amorphous oxide of Ga and Zn in the atomic ratio 5:1, O atom (bonded to 3 Ga at 1.84 to 1.89 Å), defect-free, quenched sample 4 by r²SCAN with semicore states (remark: such values missed their lab check; a learned potential made the glass) => ¹⁷O quadrupolar coupling constant C_Q 5.55 MHz